Crystal & Functional & Remark & Inverse interfacial capacitance density in the optical limit [m²/F] & Clamped-ion EOT penalty [Å] \\
\hline
body-centered cubic W (110) covered by trigonal SiO$_{2}$ (10$\bar{1}$0) & r²SCAN+rVV10 & an idealized interface; this method failed its lab check & -2.6 & -0.9 \\